Simulation summary

At the r2SCAN+rVV10 level, the etch step (*Ge)2(*GeH)GeCl + HCl(g) → (*Ge)(*GeH)GeCl2 + *GeH (HCl breaking the Ge-Ge back bond) on (2×1)-reconstructed Ge(100) surface with each dimer atom capped by a single H (1.28 nm² supercell) shows a final-state length of the newly formed Ge–Cl bond of 2.19 angstrom and a final-state length of the newly formed Ge–H bond of 1.54 angstrom.